Computed values

Within transition-state theory on optB88-vdW//r2SCAN+rVV10 (no better than guessing on published processes), the initial uptake of (cyclopentadienyl)tris(dimethylamido)hafnium after the inhibitor butyl(dimethylamino)dimethylsilane (100 Pa; a full layer wherever it stays) on bare Cu(111) vs. a-SiO2 (4.1 OH/nm²) (gas-phase precursor at a pressure of 10 Pa) (remark: r2SCAN+rVV10 missed its lab check on sticking probabilities; first steps on ideal surfaces, not a film's selectivity; one patch of a glass that a learned potential made; the slab has a lower form; this approach missed its lab check on selectivity; uptake on Cu(111) is rough; uptake on SiO2 is rough) is found to have a log10 of the uptake selectivity for Cu(111) over SiO2 (ratio of rates) at 150 °C of 8.0, a log10 of the uptake selectivity for Cu(111) over SiO2 (ratio of rates) at 250 °C of 7.4 and a log10 of the uptake selectivity for Cu(111) over SiO2 (ratio of rates) at 350 °C of 6.5.